Calculated properties

r2SCAN run on MgMnV(BO₃)₂ (No. 10) finished: calculated density = 3.80 g/cm^3, cohesive energy (E_coh) = 6.05 eV per atom
r2SCAN+rVV10 run on CsAg₃Hg₂SnAs₄Te₂Se₁₀ (No. 1) finished: calculated density = 5.75 g/cm^3, cohesive energy (E_coh) = 2.86 eV per atom
r2SCAN run on NbP4O12 (Pbcn), (110) surface finished: valence band maximum below the vacuum level = 8.0 eV
Meep, on r2SCAN with the gap of HSE06 run on Hg2ZnTe3 (Cmc21) finished: 248 nm extinction ratio as a wire-grid polarizer = 24.8 dB, transmittance of the wire-grid polariser at a wavelength of 248 nm = 45 %